Computed values

At the r²SCAN+rVV10 level, the reaction Hf* + 4 F* + 3 SiH4(g) → Hf vacancy + HfH3F(g) + 3 SiH3F(g) at a top Hf atom (originally bonded to 6 F) on amorphous HfF4 (surface area of 1.39 nm² per cell) (remark: this method missed its lab check on which materials etch; one site of one small amorphous model) shows an overall reaction energy, normalized per atom removed of 6.52 eV.